When a 2D sheet of Ge5SiP6 (biaxially strained in plane by +4.8%) is calculated with GGA-PBE, the hole conductivity effective mass (directional harmonic mean) is 1.163 m0. We ran GGA-PBEsol on PbWSe4 (space group I41/a) (remark: doubtful: the gap is so narrow that the bands may be inverted) and found that its hole conductivity effective mass (directional harmonic mean) is 0.566 m0. When a sheet of TaNbSe2S2I4 (+3% uniaxial strain in its plane, at right angles to a shortest lattice vector, other dimensions held) is calculated with GGA-PBE (remark: doubtful), the hole conductivity effective mass (directional harmonic mean) is 1.523 m0. We ran AM05 on tetragonal Ba3SnTi2O9 (space group P4/mmm) (under an applied pressure of 4 GPa) (remark: doubtful) and found that its hole conductivity effective mass (directional harmonic mean) is 1.141 m0. When Zr2Sn3O10 (space group Cmmm) is calculated with GGA-PBEsol, the hole conductivity effective mass (directional harmonic mean) is 1.867 m0. When MgZnO2 (space group P3m1) is calculated with GGA-PBE, the hole conductivity effective mass (directional harmonic mean) is 0.986 m0. When orthorhombic AgBiO2 (space group Pmc21) is calculated with GGA-PBE, the hole conductivity effective mass (directional harmonic mean) is 1.074 m0. We ran GGA-PBEsol on AlBN2 (space group P-4m2) (-3.6% biaxial strain in the (001) plane) (remark: doubtful) and found that its hole conductivity effective mass (directional harmonic mean) is 0.856 m0. We ran GGA-PBEsol on cubic Cs2CuBiBr6 (space group Fm-3m) and found that its hole conductivity effective mass (directional harmonic mean) is 0.376 m0. We ran GGA-PBEsol on Cd4S2SeTe (space group Cm) (-3% biaxial strain in the (001) plane, other dimensions held) and found that its hole conductivity effective mass (directional harmonic mean) is 0.225 m0, its strain energy per atom is 20.20 meV/atom and its mean in-plane normal stress in the tension-positive convention is -3.950 GPa. When GeSi4C7 (space group P-6) is calculated with GFN1-xTB (tight binding) (remark: doubtful: it relaxed to a cell whose proportions differ from the given one's by over 8%), the hole conductivity effective mass (directional harmonic mean) is 0.621 m0. When GaScO3 (space group R32) is calculated with r²SCAN (remark: doubtful), the hole conductivity effective mass (directional harmonic mean) is 1.427 m0. We ran r2SCAN+D3(BJ) on schuetteite (Hg3SO6) (space group P3121) and found that its hole conductivity effective mass (directional harmonic mean) is 1.607 m0. When orthorhombic germanium dioxide (space group C2221) is calculated with GGA-PBE (remark: doubtful), the hole conductivity effective mass (directional harmonic mean) is 4.341 m0. We ran GGA-PBEsol on orthorhombic lead scandium niobate (space group Amm2) and found that its hole conductivity effective mass (directional harmonic mean) is 0.564 m0. When tetragonal SiWO5 (space group I4mm) is calculated with LDA+U (remark: doubtful), the hole conductivity effective mass (directional harmonic mean) is 1.345 m0.